Computed values

According to r2SCAN+rVV10, the reaction Sc(dmae)* + 2 F* → Sc vacancy + ScF2(dmae)(g) (dmae = 2-dimethylaminoethoxide) at a top Sc atom (originally bonded to 5 F) on five-coordinate site of ScF3(100) (1.62 nm^2 surface supercell) (remark: not checked against measurements; includes a rearrangement of the surface; the vacancy's form may be peculiar to r2SCAN+rVV10) has an energy required for desorption of the etch product of 5.72 eV.
According to r²SCAN, a H_i-V_Si pair in alpha-quartz SiO2 (M_tot = 0 μ_B at q = -1, M_tot = 1 μ_B at q = -2) (remark: one charge is never the lowest (negative U); this method missed its lab check) has a (-/2-) defect level above the top of the valence band of 3.43 eV and a (-/2-) defect level below the bottom of the conduction band of 3.18 eV.
At the PBEsol on r2SCAN geometries level, vacancy-assisted Cu migration in Pd2Si in P-62m, no. 189 (replacing palladium, with a palladium-site vacancy as its partner) (remark: not checked against measurements) shows a binding energy of the solute–vacancy pair (positive values mean binding) of 0.06 eV.
According to r²SCAN, Nb3Al in Pm-3n, no. 223 (remark: not checked against measurements) has a ballistic conductance per cross-sectional area of the bulk crystal for [100] transport at 300 K of 0.964 ×10¹⁵ S/m².
At the collision-limit rate theory on r2SCAN-D4//ωB97X-D3(BJ) level, the protonolysis reaction Mo(NH2)3Cl2(g) + NH3(g) → Mo(NH2)4Cl(g) + HCl(g) (remark: the same calculation in ωB97M-V missed its lab check on rates; no saddle was found, and the real rate may be far lower; a second search found a slower path, over a saddle) shows a base-10 logarithm of an upper limit to the limiting high-pressure rate constant k∞ in cm³ molecule⁻¹ s⁻¹ at 100 °C of -19.7, a base-10 logarithm of an upper limit to the limiting high-pressure rate constant k∞ in cm³ molecule⁻¹ s⁻¹ at 200 °C of -17.3, a base-10 logarithm of an upper limit to the limiting high-pressure rate constant k∞ in cm³ molecule⁻¹ s⁻¹ at 300 °C of -15.7 and a base-10 logarithm of an upper limit to the limiting high-pressure rate constant k∞ in cm³ molecule⁻¹ s⁻¹ at 400 °C of -14.5.
According to HSE06 on r2SCAN+rVV10 geometries, polar orthorhombic (Pca21) ZrO2 with Ca on 3.12% of the cation sites and Nb on 6.25% of the cation sites (stress-free, one quasi-random Zr29Nb2CaO64 cell, uniform polarization reversal through the tetragonal structure) has a calculated E_gap (at the transition state) of 4.8 eV.
At the vdW-DF2 level, CF2 adsorbed on bare IrO2(110) (coverage 0.83 per nm², reacted: split into CF (on Ir and O) and F (on Ir), 1 C-F bond opened) (remark: the same calculation in r2SCAN+rVV10 missed its lab check; the thin slab distorts; other products may be lower) shows an E_ads for reactive adsorption from the gas phase (negative if exothermic) of -4.10 eV.
At the harmonic transition-state theory on r2SCAN+rVV10//rev-vdW-DF2 level, the reaction H2* → 2 H* on CH3-precovered (7.7 nm⁻²), Al/Co-terminated CoAl(110) (cell cross-section 0.91 nm^2) (remark: the same calculation in rev-vdW-DF2 missed its lab check on clean surfaces' barriers; the slab's lower magnetic state isn't used) shows a log10(k_rev/s⁻¹) at 300 °C, per site at unit coverages of -6.3 and a log10 of the unblocked reaction probability per gas-surface encounter at 300 °C (no blocking by the layer) of -11.2.
According to HSE06, a Si_C-Al_C pair in cubic diamond (C) (most stable geometry for each charge state) (remark: the pair may not be bound) has a relaxation volume in charge state 0 of 17.6 Å^3, a slope of the defect formation energy versus biaxial strain in the (001) plane (tensile positive) for charge state 0 of -909 meV/%, a lowest slope of formation energy vs. tensile strain among defect orientations, uniaxial stress along [110], charge 0 of -560 meV/% and a strain sensitivity of the defect formation energy under [110] uniaxial tensile stress, signed maximum over orientations (q = 0) of -341 meV/%.
At the r²SCAN level, S on P's site at the In core of the perfect 60° dislocation in InP in F-43m (Burgers vector 1/2⟨110⟩, line along ⟨110⟩, glide plane (111), core structure: glide set, with a 5/7 ring and a single period, one defect per 16.7 Å of line) (remark: not checked against measurements; includes the potential of a charged line, which depends on the cell) shows an ε(+1/0) − E_VBM,bulk at the core of 0.81 eV.
At the r2SCAN with semicore states level, an O atom (bonded to 2 Ga and 1 Zn at 1.83 to 1.93 Å) in a-InGaZnO (In:Ga:Zn = 1:3:2) (undefected host, quenched structure no. 8) (remark: such values missed their lab check; a learned potential made the glass; the sign means little, as η is near 1) shows an electric quadrupole coupling constant C_Q of the O-17 nucleus of -4.75 MHz.
At the r2SCAN+rVV10//rev-vdW-DF2 level, Ru(CH2CHCHCH2)(CO)3(a) → Ru(CH2CHCHCH2)(CO)2(a) + CO(a) on hydrogen-precovered ruthenium (0001) at 10.1 H nm⁻² (cell cross-section 1.59 nm^2) (remark: the same calculation in rev-vdW-DF2 missed its lab check on clean surfaces' barriers; the search may have missed a lower arrangement of the layer) shows a transition-state energy relative to the gas-phase reactant of -3.59 eV and a transition-state destabilization relative to the clean surface, both energies referenced to the gas (positive = less stable) of 0.53 eV.
According to PBE0-D3(BJ)/SMD//B3LYP-D4, the reaction of H3PO4 with SiF3–OSi(OH)3 (model compound for SiO2) that cleaves the Si–O linkage in aqueous solution (2 extra explicit H2O, [etchant] = 1 M, associative pathway) (remark: this method missed its lab check; a lower path may exist) has a ΔG‡ at 25 °C (maximum rise in G from the reactants or any prior minimum) of 52.4 kJ/mol and a lg(k/s⁻¹) per bond from Eyring theory at 25 °C and c(etchant) = 1 mol/L of 3.6.
At the r²SCAN level, a Si dangling bond (backed by two Si and one Ge, a centre of the Pb family) near the interface of SiO2 on Si0.5Ge0.5(001) coherently strained to Si (0.9 Å into the Si0.5Ge0.5 from interface 1, total charge 0, reaction: Si-F + H2O → Si-OH + HF) (remark: one path at one site in one model; the reactants have a lower arrangement; only H's modes are counted, with one too many at the saddle; not checked against measurements) shows a ΔZPE of the forward barrier for H of -0.093 eV, a zero-point energy correction to the forward activation energy, with deuterium of -0.066 eV, a zero-point energy correction to the reverse barrier for hydrogen of -0.067 eV, a zero-point energy correction to the reverse barrier for deuterium of -0.047 eV, a ZPE correction to ΔE_rxn with ordinary hydrogen (protium) of -0.026 eV and a ΔZPE of reaction for D of -0.018 eV.
At the B2GP-PLYP-D3(BJ)//ωB97X-D3(BJ) level, the gas-phase dissociative ionization e⁻ + W(CO)5(SMe2) → W(CO)5⁺ + Me2S + 2 e⁻ (remark: not checked against measurements) shows a reaction threshold energy from thermochemistry at 0 K of 10.23 eV.
According to RPBE + Boltzmann transport, CoPtO2 in R-3m (remark: the same calculation in r2SCAN missed its lab check) has an electron mean free path in the a direction at 295 K, as the ρλ product over the electron-phonon resistivity of 48.5 nm, a c-axis electron mean free path at 295 K, ρλ/ρph of 21.0 nm, a current-weighted electron MFP along a at 295 K of 50.3 nm and a current-weighted electron MFP along c at 295 K of 28.8 nm.